compound & symmetry & method & remark & net magnetic moment μ [Bohr magnetons per atom] \\
\hline
Cl1 Lu1 O4 Sb2 & R$\bar{3}$m & r²SCAN & - & 0.00 \\
tetragonal CsSi$_{2}$P$_{3}$ & P$\bar{4}$m2 & r²SCAN & - & 0.00 \\
rhombohedral Na$_{2}$NbVO$_{6}$ & R3 & GGA-PBEsol & - & 0.00 \\
orthorhombic Ba$_{2}$CaI$_{6}$ & Immm & r2SCAN+rVV10 & - & 0.00 \\
cubic RaAc$_{3}$ & Pm$\bar{3}$m & r²SCAN & the magnetic order is undecided & 0.17 \\
Ca2Pb & P63/mmc & r2SCAN+rVV10 & - & 0.00 \\
cubic Lu$_{2}$ReAl & Fm$\bar{3}$m & r²SCAN & - & 0.00 \\
SbO(PO4) & C2/c & r2SCAN+rVV10 & - & 0.00 \\
tetragonal Al$_{4}$Si$_{9}$P$_{3}$ & P$\bar{4}$m2 & GGA-PBEsol & - & 0.00 \\
Cs2K2ZnP2 & R-3m & r2SCAN+rVV10 & - & 0.00 \\
monoclinic Cs$_{2}$NiSe$_{4}$ & C2/m & r2SCAN+rVV10 & - & 0.00 \\
monoclinic SrOs$_{2}$O$_{6}$ & C2/m & r²SCAN & - & 0.00 \\